NiCu (space group C2/m), (001) surface, 17.0 Å film / vdW-DF-cx / electronic DOS in a window of about ±0.2 eV centered on the Fermi energy 1.229 states/eV per atom / largest local magnetic moment (spin contribution) 0.347 μB
Na2TaVSe4 (space group P-6m2) / r2SCAN+D3(BJ)-ATM (remark: doubtful: it includes the strain energy of another functional's geometry) / enthalpy of formation -1.07 eV atom⁻¹
BiCoRbCl6 (space group No. 149) / r2SCAN+rVV10 / total magnetic moment per atom 0.33 Bohr magnetons per atom
NaN3 (sodium azide) (space group No. 166), oxygen-for-nitrogen substitution (O_N) (4-fold site), 1 in 39 / AM05 / total spin magnetic moment of the cell 1 μB / largest local magnetic moment (spin contribution) 0.327 μB